Computed values

t-HfO2 (space group P42/nmc) with 12.5% V on the cation sublattice and 3.12% compensating cation vacancies per cation site, stress-free, one quasi-random Hf27V4O64 cell / r2SCAN+rVV10 (remark: the tetragonal cell is distorted, and is tetragonal only on average) / average Z*_Born(V) 5.00 e / average Z*_Born(Hf) 5.32 e / average Z*_Born(O) -2.56 e
monoclinic (P21/c) Hf0.5Zr0.5O2 with V on 12.5% of the cation sites and N on 6.25% of the anion sites, stress-free, one quasi-random Hf14Zr14V4O60N4 cell / r2SCAN+rVV10 / average Z*_Born(V) 4.66 e / average Z*_Born(Hf) 5.27 e / average Z*_Born(Zr) 5.35 e / average Z*_Born(O) -2.63 e / average Z*_Born(N) -2.34 e
V/N co-substituted polar orthorhombic HfO2, V at 3.12% of the cation sublattice and N at 1.56% of the anion sublattice, stress-free, one quasi-random Hf31VO63N cell / r2SCAN+rVV10 / average Z*_Born(V) 4.67 e / average Z*_Born(Hf) 5.22 e / average Z*_Born(O) -2.61 e / average Z*_Born(N) -2.26 e